At the DFT-r2SCAN level, NaLiVF6 (space group P1) shows a highest spin magnetic moment among all atomic sites of 0.970 μB.
At the RPBE level, a sheet of TiSSe (+1.5% uniaxial strain in its plane, at right angles to a shortest lattice vector) shows a calculated energy gap of 0.0 eV.
According to DFT-PBEsol, CoRh (space group No. 164) has a net magnetic moment μ of 0.0 μB per atom.
According to DFT-PBEsol, GeSiO4 (space group C2/m) (at 6 GPa) has an electron band mass of 0.38 m₀.
According to DFT-r2SCAN, ZnCd2SeTe2 (space group No. 44) (+2% biaxial strain parallel to (100)) has a maximum first-shell bond length around selenium of 2.712 Å and a strain perpendicular to the (100) plane of -1.666 %.
At the PBE0@PBE level, Cd3SeTe2 (space group No. 119) (-0.8% biaxial strain parallel to (001)) (remark: doubtful: the k-mesh, or the interpolation on it, may be too coarse) shows a calculated energy gap of 2.0 eV.
According to DFT-PBEsol, Nb3SnPb2O9 (space group No. 123) has a cell volume per atom of 13 Å^3/atom.
According to PET-OMAD-S (machine-learned potential), InAl2N3 (space group P3m1) has an enthalpy of formation of -0.9 eV atom⁻¹.
According to DFT-PBEsol, BeKSb (space group No. 186) has a calculated energy gap of 0.6 eV.
At the PET-OMAD-S (machine-learned potential) level, TiSiC2 (space group No. 156) (remark: without LO-TO splitting) shows a highest-frequency Γ mode without LO–TO splitting of 824 cm^-1.
According to PBE+D3(BJ), a sheet of WMo2SnTe8 (+0.75% uniaxial strain in its plane, at right angles to a shortest lattice vector) has a calculated energy gap of 0.0 eV.
At the DFT (LDA) level, AlB5Sb6 (space group No. 187) (remark: doubtful) shows a density of states N(E) averaged over approximately EF ± 0.4 eV of 0.279 states/eV per atom.